{"compound": "Fm-3m NiSi2(110) deposited on P4/nmm InBi(001)", "method": "r2SCAN+rVV10", "work of separation W_sep [J m-2]": 0.581, "minimum interfacial distance [Å]": 2.74, "contact potential difference (CPD) [eV]": 0.195}
{"compound": "I41/amd ScVO4(101) deposited on Pa-3 MgSe2(110)", "method": "r2SCAN+rVV10", "work of separation W_sep [J m-2]": 0.747, "minimum interfacial distance [Å]": 2.07, "dipole-induced potential shift at the interface [eV]": -0.790}
{"compound": "Pnma YScO3(001) deposited on Fd-3m MgAl2O4(110)", "method": "r2SCAN+rVV10", "work of separation W_sep [J m-2]": 2.63, "minimum interfacial distance [Å]": 1.77, "dipole-induced potential shift at the interface [eV]": -0.766}
{"compound": "interface between Ir(001) and BaO(001) (rock salt type)", "method": "r2SCAN+rVV10", "remark": "this method failed a lab check: a work of adhesion's change between two substrates", "work of separation W_sep [J m-2]": 1.38, "metal–substrate work of adhesion Wa (not exceeding 2σ_metal) [J m-2]": 1.38, "contact angle [deg]": 128}
{"compound": "Pnnm RuSb2(101) on P42/mnm SnO2(110)", "method": "r2SCAN+rVV10", "work of separation W_sep [J m-2]": 1.43, "minimum interfacial distance [Å]": 2.03, "dipole-induced potential shift at the interface [eV]": -1.39}
{"compound": "P4/mmm Ba2Nb5O9(001) deposited on F-43m BeTe(110)", "method": "r2SCAN+rVV10", "remark": "this method failed a lab check: work of separation", "work of separation W_sep [J m-2]": 0.543}
{"compound": "Pna21 CdP2(100) deposited on Fd-3m Si(110), fit 2", "method": "r2SCAN+rVV10", "work of separation W_sep [J m-2]": 1.25, "minimum interfacial distance [Å]": 2.33, "dipole-induced potential shift at the interface [eV]": -1.05}
{"compound": "Im-3m Na(110) deposited on I4/mcm Ta5Ge3(101)", "method": "r2SCAN+rVV10", "work of separation W_sep [J m-2]": 1.26, "minimum interfacial distance [Å]": 2.87, "contact potential difference (CPD) [eV]": -1.39}